compound, symmetry, functional, result
C6H5O7PSSn2, "P-1, #2", r²SCAN+rVV10, exfoliation energy per unit area 13.2 meV/Å²; exfoliation energy 31 meV/atom; E_exf (unrelaxed layer) 16.0 meV/Å²
CaF12Sb2, "P-1, #2", r²SCAN+rVV10, exfoliation energy per unit area 16.4 meV/Å²; exfoliation energy 28 meV/atom; ionization potential of the 2D sheet 11.31 eV
NiRh2F11 (nickel rhodium fluoride), "Iba2, #45", r²SCAN+U+rVV10, exfoliation energy per unit area 12.4 meV/Å²; exfoliation energy 31 meV/atom; ionization potential of the 2D sheet 8.86 eV; χ (monolayer) 8.72 eV; net magnetisation M of the isolated layer 5 μB per formula unit
BrCa2I3, "P-3m1, #164", r²SCAN+rVV10, exfoliation energy per unit area 9.6 meV/Å²; exfoliation energy 54 meV/atom; ionization potential of the 2D sheet 7.10 eV; χ (monolayer) 2.67 eV
GdTe3 (gadolinium telluride), "Cmcm, #63", r²SCAN+rVV10, exfoliation energy per unit area 23.0 meV/Å²; exfoliation energy 54 meV/atom; monolayer DOS at E_F 0.17 per eV per atom; work function of the layer 5.00 eV; monolayer thickness t (top to bottom atomic plane) 9.19 Å
C2H8CoMoN2O4, "P21/c, #14", r²SCAN+rVV10, exfoliation energy per unit area 14.6 meV/Å²; exfoliation energy 14 meV/atom; ionization potential of the 2D sheet 4.07 eV; χ (monolayer) 2.50 eV
AlAsO3, R-3, r²SCAN+rVV10, exfoliation energy per unit area 15.6 meV/Å²; exfoliation energy 31 meV/atom; ionization potential of the 2D sheet 6.15 eV; χ (monolayer) 0.93 eV
O4SeTe, "Pmmn, #59", r²SCAN+rVV10, exfoliation energy per unit area 29.5 meV/Å²; exfoliation energy 111 meV/atom; ionization potential of the 2D sheet 6.83 eV; χ (monolayer) 2.73 eV
SbSe2, "R-3m, #166", r²SCAN+rVV10, exfoliation energy per unit area 20.1 meV/Å²; exfoliation energy 86 meV/atom; monolayer DOS at E_F 0.80 per eV per atom; work function of the layer 5.40 eV; monolayer thickness t (top to bottom atomic plane) 3.31 Å
CeCdCl6 (cerium cadmium chloride), "C2/m, #12", r²SCAN+rVV10, exfoliation energy per unit area 12.6 meV/Å²; exfoliation energy 63 meV/atom; ionization potential of the 2D sheet 8.31 eV; χ (monolayer) 6.68 eV; monolayer thickness t (top to bottom atomic plane) 3.62 Å
Ba2IrCu, R3m, r²SCAN+rVV10, exfoliation energy per unit area 36.7 meV/Å²; exfoliation energy 151 meV/atom; monolayer DOS at E_F 0.50 per eV per atom; work function of the layer 2.81 eV; net magnetisation M of the isolated layer 0.71 μB per formula unit
Cu2Se (copper selenide), "C2/m, #12", r²SCAN+rVV10, exfoliation energy per unit area 25.6 meV/Å²; exfoliation energy 61 meV/atom; monolayer DOS at E_F 0.16 per eV per atom; VB–CB overlap (monolayer) 0.19 eV; work function of the layer 4.66 eV
C32H28Co3N6O10, "P-1, #2", r²SCAN+rVV10, exfoliation energy per unit area 22.2 meV/Å²; exfoliation energy 21 meV/atom; E_exf (unrelaxed layer) 27.7 meV/Å²; ionization potential of the 2D sheet 3.41 eV
HfSnCl6 (hafnium tin chloride), "P-31c, #163", r²SCAN+rVV10, exfoliation energy per unit area 9.8 meV/Å²; exfoliation energy 50 meV/atom; ionization potential of the 2D sheet 7.15 eV; χ (monolayer) 3.54 eV
AuPS2, "Cm, #8", r²SCAN+rVV10, exfoliation energy per unit area 24.2 meV/Å²; exfoliation energy 93 meV/atom; ΔV_vac across the monolayer 1.07 eV; monolayer thickness t (top to bottom atomic plane) 3.36 Å
Ba6Pt2As (barium platinum arsenide), "C2/m, #12", r²SCAN+rVV10, exfoliation energy per unit area 31.8 meV/Å²; exfoliation energy 196 meV/atom; monolayer DOS at E_F 0.44 per eV per atom; work function of the layer 2.61 eV; monolayer thickness t (top to bottom atomic plane) 3.34 Å